Calculations on Tl2PdSe2 (#55) with DFT-r2SCAN yield a crystal density of 8.54 g/cc, a formation energy ΔEcp relative to the most competing phases of 0 meV/atom, a cohesive energy Ec of 3.11 eV/atom and a density of states at the Fermi energy of 0.04 per eV per atom.
Calculations on TlCuTiS3 (Cmc21) with r2SCAN+rVV10 yield a crystal density of 5.71 g/cc, a formation energy ΔEcp relative to the most competing phases of -3 meV/atom and a cohesive energy Ec of 4.44 eV/atom.
With DFT-r2SCAN, we obtain for Ag3BO3 (silver orthoborate) (#167) a crystal density of 6.66 g/cc, a formation energy ΔEcp relative to the most competing phases of -4 meV/atom and a cohesive energy Ec of 4.34 eV/atom.
With r2SCAN+rVV10, we obtain for ZnSc2O4 (Fd-3m) a crystal density of 4.42 g/cc, a formation energy ΔEcp relative to the most competing phases of 41 meV/atom and a cohesive energy Ec of 6.30 eV/atom.
With DFT-r2SCAN, we obtain for NaPbF3 (#161) a crystal density of 6.04 g/cc, a formation energy ΔEcp relative to the most competing phases of 19 meV/atom and a cohesive energy Ec of 4.00 eV/atom.
With DFT-r2SCAN, we obtain for CaIn2P2 (#194) a crystal density of 4.44 g/cc, a formation energy ΔEcp relative to the most competing phases of -69 meV/atom and a cohesive energy Ec of 3.51 eV/atom.
Calculations on SrS3 (strontium trisulfide) (#41) with r2SCAN+rVV10 yield a crystal density of 3.11 g/cc, a formation energy ΔEcp relative to the most competing phases of 22 meV/atom and a cohesive energy Ec of 4.02 eV/atom.
Experiment gives Mg3NF3 (Pm-3m) a density of 3.18 g/cm³ (cubic, X-ray density, powder X-ray diffraction). Calculations on Mg3NF3 (#221) with DFT-r2SCAN yield a crystal density of 3.21 g/cc, a formation energy ΔEcp relative to the most competing phases of -15 meV/atom and a cohesive energy Ec of 4.61 eV/atom.